Computed values

| formula | case | theory | remark | thermochemical threshold energy at 0 K [eV] |
|---|---|---|---|---|
| production of OH⁻ plus SO2F by dissociative attachment of a free electron to vapor-phase FSO3H | parent molecule: fluorosulfonic acid | ωB97M-V//ωB97X-D3(BJ) | not checked against measurements | 2.20 |
| gas-phase dissociative electron attachment e⁻ + Mo(dmae)2 → Mo(dmae)⁻ (rearranged) + dmae | dmae: 2-dimethylaminoethoxo | ωB97M-V//ωB97X-D3(BJ) | not checked against measurements; a ground state's spin is unsure | 4.65 |
| gas-phase dissociative ionization e⁻ + FeCpMe(CO) → FeCp(CO) + CH3⁺ + 2 e⁻ | - | r2SCAN-D4//ωB97X-D3(BJ) | not checked against measurements | 12.02 |
| gas-phase dissociative ionization e⁻ + V(O)Me2 → VMe2 + O⁺ + 2 e⁻ | - | B2GP-PLYP-D3(BJ)//ωB97X-D3(BJ) | not checked against measurements | 20.48 |
| electron-impact dissociative attachment of GaF(NH2) gas forming Ga(NH2) and F⁻ | - | CCSD(T)//ωB97X-D3(BJ) | not checked against measurements | 0.15 |
| fragmentation of an isolated Ir(CO)3(NO) molecule into Ir(CO)3⁻ and NO upon electron attachment | - | B2GP-PLYP-D3(BJ)//ωB97X-D3(BJ) | not checked against measurements | -0.27 |
| gas-phase dissociative electron attachment e⁻ + SiMe2(NEt2) → SiMe(NEt2) + CH3⁻ | - | ωB97M-V//ωB97X-D3(BJ) | not checked against measurements | 1.90 |
| gas-phase electron-impact dissociative ionization e + CoCl(CO) → CoCl⁺ + CO + 2e | - | B2GP-PLYP-D3(BJ)//ωB97X-D3(BJ) | not checked against measurements | 10.92 |
| the gas-phase ion-pair formation e⁻ + SnCl(NH2) → SnCl⁺ + NH2⁻ + e⁻ | - | ωB97M-V//ωB97X-D3(BJ) | not checked against measurements | 9.73 |
| electron-impact ion-pair formation from gas-phase CFClBrI giving CClBrI⁺ and F⁻ | - | r2SCAN-D4//ωB97X-D3(BJ) | not checked against measurements | 8.70 |
| process Mg(O2CH)2(g) + e⁻ → Mg(O2CH)(g) + O2CH⁺(g, rearranged) + 2e⁻ | - | r2SCAN-D4//ωB97X-D3(BJ) | not checked against measurements | 13.08 |
| gas-phase ion-pair formation e⁻ + MoCpMe2 → MoCpMe⁺ + CH3⁻ + e⁻ | - | PBE0-D3(BJ)//ωB97X-D3(BJ) | not checked against measurements; a ground state's spin is unsure | 8.46 |
| gas-phase dissociative ionization e⁻ + AlH(SMe) → AlH + SMe⁺ + 2 e⁻ | - | ωB97M-V//ωB97X-D3(BJ) | not checked against measurements | 11.42 |
| the gas-phase dissociative electron attachment e⁻ + IrH(PF3)4 → IrH(PF3)3⁻ + PF3 | - | B2GP-PLYP-D3(BJ)//ωB97X-D3(BJ) | not checked against measurements | -0.19 |
| electron-impact ion-pair formation from gas-phase GeH2(CF3) giving GeH(CF3)⁺ and H⁻ | - | ωB97M-V//ωB97X-D3(BJ) | not checked against measurements | 10.90 |
| the gas-phase dissociative ionization e⁻ + ReO(NH2) → Re(NH2) + O⁺ + 2 e⁻ | - | r2SCAN-D4//ωB97X-D3(BJ) | not checked against measurements | 20.92 |
| gas-phase dissociative ionization e⁻ + SiH2=NH → SiH2 + NH⁺ + 2 e⁻ | parent molecule: silanimine | ωB97M-V//ωB97X-D3(BJ) | not checked against measurements; a ground state's spin is unsure | 18.01 |
| gas-phase dissociative ionization e⁻ + ZnMe(SiCl3) → ZnMe + SiCl3⁺ + 2 e⁻ | - | B2GP-PLYP-D3(BJ)//ωB97X-D3(BJ) | not checked against measurements | 10.91 |
| the gas-phase dissociative electron attachment e⁻ + SiMe3(NHSiMe3) → SiMe3⁻ + NHSiMe3 | - | B2GP-PLYP-D3(BJ)//ωB97X-D3(BJ) | not checked against measurements | 4.19 |
| gas-phase DEA reaction VO(NH2)2 + e⁻ → V(NH2)2⁻ + O | - | CCSD(T)//ωB97X-D3(BJ) | not checked against measurements; some of this molecule's thresholds have a large triples correction; a ground state's spin is unsure | 6.69 |
| fragmentation of an isolated ZnCl(OCH2CF3) molecule into ZnCl⁻ and OCH2CF3 upon electron attachment | - | B2GP-PLYP-D3(BJ)//ωB97X-D3(BJ) | not checked against measurements | 1.66 |
| gas-phase dissociative ionization e⁻ + Se(NH2)(NEtMe) → Se(NEtMe)⁺ + NH2 + 2 e⁻ | - | ωB97M-V//ωB97X-D3(BJ) | not checked against measurements | 9.83 |
| the gas-phase dissociative ionization e⁻ + P(O)H → PH⁺ + O + 2 e⁻ | - | CCSD(T)//ωB97X-D3(BJ) | not checked against measurements | 15.93 |
| gas-phase DEA reaction SeOCl2 + e⁻ → SeCl2⁻ + O | - | ωB97M-V//ωB97X-D3(BJ) | not checked against measurements | 1.14 |